Computed values

crystal & symmetry & system & theory & remark & result \\
\hline
Ru self-diffusion along the coincidence interface of Ru(0001) with TiN(001) & - & domain-matched at 16:11 surface unit cells, 4.3° twist, TiN carrying strains of 3.1% and -0.2% & RPBE & the same calculation in r2SCAN missed its lab check; an idealized interface & E_m of the Ru vacancy along [2-1-10] 1.90 eV; E_m of the Ru vacancy along [01-10] 1.90 eV; Ru self-interstitial migration energy along [2-1-10] 0.95 eV; Ru self-interstitial migration energy along [01-10] 0.95 eV \\
Ni_Al defect 4.4 Å beneath the Al/Ir-terminated (110) surface of IrAl & - & - & RPBE on rescaled rev-vdW-DF2 geometries & the same calculation in rev-vdW-DF2 missed its lab check on pure metals & substitution energy relative to bulk Al and ferromagnetic bulk Ni 2.27 eV \\
zinc-blende SiGe & F-43m & C on Si's site next to a vacancy of Si, an ordered alloy, net spin 1 μB at charge +1 and 0 μB at charge 0 & hybrid DFT (HSE06) & the same atoms are lower as another defect; the spin is unsure; may be a broken-symmetry spin state; such energies were too low in their lab check & vertical photoluminescence energy for electron capture at charge +1 0.87 eV; vertical optical ionization energy, hole to the valence band, initial charge state +1 0.22 eV \\
5-atom Ag cluster on clean beta-phase Mo2N(001) & - & lowest-energy structure found, unreacted with the surface & r²SCAN+rVV10 & this method missed its lab check; the slab's magnetism may be an artefact & energy gain per atom on clustering of isolated adatoms (positive if clustering is favorable) 0.20 eV; energy to remove one atom from the cluster as an isolated adatom 0.56 eV; energy per metal atom referenced to the bulk phase of the metal 0.14 eV; E_b/n relative to isolated gas-phase atoms (positive = bound) 3.03 eV \\
Ga-Zn-O in the amorphous phase (Ga:Zn at. ratio 1:5) & - & Ga atom (neighbours O at 1.80, 1.82, 1.83 and 1.93 Å; nearest metal Zn at 3.00 Å; 4.48 Å from the defect) at an O vacancy (charge +1; the missing O was bonded to 5 Zn; nearest metals Zn at 2.2 Å, Zn at 2.2 Å, Zn at 2.3 Å, Zn at 2.4 Å and Zn at 2.7 Å) & LAK on r²SCAN geometries & not checked against measurements; a learned potential made the glass; it may ionize in a larger cell; the isotropic part lacks core polarization; this form is never the stable one in HSE06 & ⁶⁹Ga isotropic hyperfine coupling constant 45.2 MHz; principal ⁶⁹Ga hyperfine coupling constant of smallest magnitude 42.0 MHz; principal ⁶⁹Ga hyperfine coupling constant of intermediate magnitude 42.3 MHz; principal ⁶⁹Ga hyperfine coupling constant of largest magnitude 51.4 MHz \\
cuprite Cu2O & - & Ge_Cu defect & hybrid DFT (HSE06) & a further charge may be stable & highest thermodynamically stable charge state 1 e; lower end of the stable charge-state range -1 e \\
alpha-quartz SiO2 & #154 & P_O defect, charge 0, spin 1/2, about C1 symmetry, nucleus: O with 2 Si at 1.62 Å, 2.99 Å from the atom with the most spin & PBEsol on HSE06 geometries & - & a_iso(¹⁷O) -2.67 MHz; ¹⁷O anisotropic hfi parameter (A∥ − a)/2 -3.89 MHz; e²qQ/h for ¹⁷O -4.81 MHz; spin density integrated over the atom's Voronoi cell 0.025 electrons \\
gas-phase reaction TiEt3 → TiEt2 + Et & - & - & a collision-limit estimate on CCSD(T)//PBE0-D3(BJ) & not checked against measurements & upper-bound log10 k(p→∞) at 200 °C, with k in s⁻¹ -9.6; upper-bound log10 k(p→∞) at 300 °C, with k in s⁻¹ -4.7; upper-bound log10 k(p→∞) at 400 °C, with k in s⁻¹ -1.2 \\
clean Ru(0001) & - & full inhibitor layer of ethanol (bound by EtOH → C2H5O* + ½ H2), surface cell area 1.57 nm², 5.7 molecules nm⁻² & RPBE//r²SCAN+rVV10 & r2SCAN+rVV10 missed its lab check on layers' densities and losses & layer-averaged reaction energy per molecule 0.30 eV; reaction energy for refilling the vacancy left by the most weakly bound molecule 0.84 eV \\
OH-terminated amorphous Al2O3 (restructured, HF uptake of 7.2 molecules nm⁻²) & - & in-plane supercell area: 1.11 nm2 & r²SCAN+rVV10 & a rebuilt layer, which a real surface needn't reach; one patch of a glass that a learned potential made & Bader charge before modification (mean), lifted surface O bonded to 2 added H -1.72 e; mean net Bader charge after modification, lifted surface O atoms bonded to 2 added H atoms -1.20 e \\
Mo(C6H6)2(g) + 2 SiH3N(CH3)2(g) → MoSi2(s) + 2 C6H6(g) + 2 CH3NCH2(g) + 4 H2(g) & - & - & CCSD(T) with measured sublimation enthalpies and rev-vdW-DF2's formation energy of the solid & - & 298 K reaction enthalpy -0.90 eV \\
cubic RhAl & #221 & N atoms randomly occupying interstitial sites, 11.8 defects per 100 lattice sites, static lattice, directionally averaged & LDA + Kubo-Greenwood on PBEsol geometries & not checked against measurements; a cell changed shape, which a film might not allow; not fully relaxed & residual resistivity ρ_0 195 μΩ·cm; residual electrical resistivity normalized by defect concentration 17 μΩ cm per % of sites \\